DFT results

crystal; space group; system; functional; E_surf [J/m2]
InAlSe3; P6_1; (10-10)-oriented surface; r2SCAN+rVV10; 0.54
Mn2Fe5Al; P4/mmm; (001)-oriented surface; DFT (r2SCAN); 2.32
MoAl2; Fddd; (111) surface; DFT (r2SCAN); 1.73
Sc2AgAl; P4/mmm; (001) surface; DFT (r2SCAN); 1.42
Ba2CaUO6; P2_1/c; (11-1)-oriented surface; DFT (r2SCAN); 0.92
AgSb15Si16Te48; R3; (0001)-oriented surface; r2SCAN+rVV10; 0.15
Ce3Bi2S; Immm; (011)-oriented surface; DFT (r2SCAN); 0.77
Co2Pd3; R-3m; (0001) surface; DFT (r2SCAN); 1.37